Calculated properties

## hydroxyl-covered monoclinic HfO2(001) with a bridging OH density of 7.6 × 10¹⁴ cm⁻², N atom (bonded to 2 H and C, and to Hf of the surface; donating an H bond to O) of intact adsorbed aniline, coverage 0.95 per nm²
r²SCAN+rVV10 results
internuclear distance of the nitrogen-hydrogen bond: 1.02 Å
internuclear distance of the nitrogen-carbon bond: 1.42 Å
bond length between adsorbate N and surface Hf: 2.43 Å
H···acceptor distance of the hydrogen bond donated to O: 2.15 Å
Δz above the uppermost heavy atom of the adsorbate-free surface: 1.0 Å

## alpha-SnO (P4/nmm), N on O's site next to interstitial H, charge 0, C1 but nearly Cs symmetry
RPBE at r²SCAN's lattice results
nitrogen–hydrogen bond distance in the defect center: 1.028 Å

## bare cubic TaN(100), distorted, N atom (bonded to H, C and Si, and to Ta of the surface; one of 2 alike) of intact adsorbed SiH2(NHtBu)2, coverage 0.65 per nm²
r²SCAN+rVV10 results
remark: the thin slab distorts; the surface is metastable, as it has a lower form
internuclear distance of the nitrogen-hydrogen bond: 1.02 Å
internuclear distance of the nitrogen-carbon bond: 1.51 Å
internuclear distance of the nitrogen-silicon bond: 1.80 Å
bond length between adsorbate N and surface Ta: 2.44 Å
Δz above the uppermost heavy atom of the adsorbate-free surface: 1.7 Å

## hydroxylated rutile SnO2(110), with 4.7 terminal OH and 4.7 bridging OH per nm², N atom (in H3N2; bonded to H and N, and to Sn of the surface; accepting 2 H bonds from O) of the adsorbed product of the step OH* + N2H4 → NHNH2* + H2O, coverage 0.78 per nm²
r²SCAN+rVV10 results
remark: the product may have lower forms
internuclear distance of the nitrogen-hydrogen bond: 1.02 Å
bond distance R(N–N): 1.45 Å
bond length between adsorbate N and surface Sn: 2.11 Å
shortest accepted hydrogen-bond distance r(H···A) with O as donor: 2.07 Å
Δz above the uppermost heavy atom of the adsorbate-free surface: 0.2 Å

## bare Cu(100) surface, N atom (bonded to 2 H, and to 2 Cu of the surface) of intact adsorbed NH2, coverage 0.99 per nm²
r²SCAN+rVV10 results
internuclear distance of the nitrogen-hydrogen bond: 1.01 Å
bond length between adsorbate N and surface Cu: 1.94 Å
Δz above the uppermost heavy atom of the adsorbate-free surface: 1.6 Å

## clean GaN(10-10), surface N atom (bonded to H and 3 Ga; level with the adsorbate-free surface's top heavy atom) beside reacted hexafluoroacetylacetone (enol) (split into C5HF6O2 (on Ga and N) and H (on N)), coverage 1.01 per nm²
r²SCAN+rVV10 results
remark: other products may be lower
internuclear distance of the nitrogen-hydrogen bond: 1.02 Å
smallest bond length d(N–Ga): 1.91 Å
longest N–Ga bond: 1.96 Å

## TiN(111), with a full layer of NH in the places of the next N, surface N atom (bonded to H and 3 Ti, and to Al of the adsorbate; 0.2 Å above the adsorbate-free surface's top heavy atom) beside the adsorbed product of the step N-H* + AlMe3 → N-AlMe2* + CH4, coverage 1.08 per nm²
r²SCAN+rVV10 results
remark: an idealized termination; the product may have lower forms
internuclear distance of the nitrogen-hydrogen bond: 1.02 Å
smallest bond length d(N–Ti): 2.10 Å
longest N–Ti bond: 2.30 Å
interatomic distance of the N-Al bond (substrate to adsorbate): 2.03 Å

## 2H-tungsten disulphide, N_S-H_i associate, 2H polytype, at the measured lattice, charge 0, C3v symmetry
r²SCAN results
nitrogen–hydrogen bond distance in the defect center: 1.017 Å
total spin magnetic moment: 0 μ_B

## (10-10)-oriented AlN whose outermost Al atoms each carry one NH2 and whose outermost N atoms each carry one H, surface N atom (bonded to 2 H and Al, and to B of the adsorbate; donating 2 H bonds to N; 0.1 Å above the adsorbate-free surface's top heavy atom) beside intact adsorbed BCl3, coverage 1.08 per nm²
r²SCAN+rVV10 results
internuclear distance of the nitrogen-hydrogen bond: 1.03 Å
internuclear distance of the nitrogen-aluminum bond: 1.95 Å
interatomic distance of the N-B bond (substrate to adsorbate): 1.58 Å
shortest H···acceptor distance for H-bonds donated to N: 2.25 Å